C13H12O5 [#4] | r²SCAN+rVV10 | C 2p electron count per atom (filled states) 2.6 | VBM-referenced center of mass of the occupied C 2p partial DOS -5.08 eV | H 1s electron count per atom (filled states) 0.7 | VBM-referenced center of mass of the occupied H 1s partial DOS -5.54 eV | O 2p electron count per atom (filled states) 4.3 | VBM-referenced center of mass of the occupied O 2p partial DOS -4.43 eV
trigonal strontium digermanide | DFT-r2SCAN | Ge 4s electron count per atom (filled states) 1.5 | EF-referenced center of mass of the occupied Ge 4s partial DOS -9.11 eV | Ge 4p electron count per atom (filled states) 3.1 | EF-referenced center of mass of the occupied Ge 4p partial DOS -3.45 eV
Ra2CmTaO6 [#225] | DFT-r2SCAN | Cm 6d PDOS per atom integrated over occupied states 1.4 | centroid of the occupied Cm 6d PDOS (VBM set to zero) -3.61 eV | Cm 5f PDOS per atom integrated over occupied states 7.1 | centroid of the occupied Cm 5f PDOS (VBM set to zero) -0.99 eV | Ta 5d electron count per atom (filled states) 2.4 | VBM-referenced center of mass of the occupied Ta 5d partial DOS -4.26 eV
C6H6N4O4 [#2] | r²SCAN+rVV10 | N 2p electron count per atom (filled states) 2.9 | VBM-referenced center of mass of the occupied N 2p partial DOS -6.64 eV
Al3Hf3Pd2Pt [#174] | DFT-r2SCAN | Hf 5d electron count per atom (filled states) 2.9 | EF-referenced center of mass of the occupied Hf 5d partial DOS -2.65 eV | Pd 4d electron count per atom (filled states) 9.2 | EF-referenced center of mass of the occupied Pd 4d partial DOS -4.23 eV | Pt 5d electron count per atom (filled states) 8.8 | EF-referenced center of mass of the occupied Pt 5d partial DOS -4.38 eV
Se4Zr3 [#65] | DFT-r2SCAN | Zr 4d electron count per atom (filled states) 3.1 | EF-referenced center of mass of the occupied Zr 4d partial DOS -3.50 eV | Se 4p electron count per atom (filled states) 4.5 | EF-referenced center of mass of the occupied Se 4p partial DOS -4.71 eV
ZrNiZn2 [F-43m] | DFT-r2SCAN | Zr 4d electron count per atom (filled states) 3.9 | EF-referenced center of mass of the occupied Zr 4d partial DOS -2.12 eV | Ni 3d electron count per atom (filled states) 8.9 | EF-referenced center of mass of the occupied Ni 3d partial DOS -1.68 eV | Zn 3d electron count per atom (filled states) 9.9 | EF-referenced center of mass of the occupied Zn 3d partial DOS -7.34 eV
filled skutterudite As12PrRu4 | DFT-r2SCAN | As 4p electron count per atom (filled states) 3.3 | EF-referenced center of mass of the occupied As 4p partial DOS -3.26 eV
CaLaNi [Cmcm] | DFT-r2SCAN | La 5d electron count per atom (filled states) 2.5 | EF-referenced center of mass of the occupied La 5d partial DOS -1.80 eV | La 4f electron count per atom (filled states) 0.2 | EF-referenced center of mass of the occupied La 4f partial DOS -1.53 eV | Ni 3d electron count per atom (filled states) 8.9 | EF-referenced center of mass of the occupied Ni 3d partial DOS -1.82 eV
KGaTi2O6 [C2/c] | DFT-r2SCAN | K 3p electron count per atom (filled states) 6.0 | VBM-referenced center of mass of the occupied K 3p partial DOS -10.78 eV | Ga 4s electron count per atom (filled states) 0.4 | VBM-referenced center of mass of the occupied Ga 4s partial DOS -5.11 eV | Ga 4p electron count per atom (filled states) 0.7 | VBM-referenced center of mass of the occupied Ga 4p partial DOS -2.92 eV
BiRh2Te3 [#164] | r²SCAN+rVV10 | Te 5s electron count per atom (filled states) 1.8 | EF-referenced center of mass of the occupied Te 5s partial DOS -11.52 eV | Te 5p electron count per atom (filled states) 4.1 | EF-referenced center of mass of the occupied Te 5p partial DOS -3.26 eV
TbGa6 [P4/nbm] | DFT-r2SCAN | Tb 5d electron count per atom (filled states) 2.2 | EF-referenced center of mass of the occupied Tb 5d partial DOS -2.62 eV | Ga 4s electron count per atom (filled states) 1.0 | EF-referenced center of mass of the occupied Ga 4s partial DOS -6.61 eV | Ga 4p electron count per atom (filled states) 2.0 | EF-referenced center of mass of the occupied Ga 4p partial DOS -3.92 eV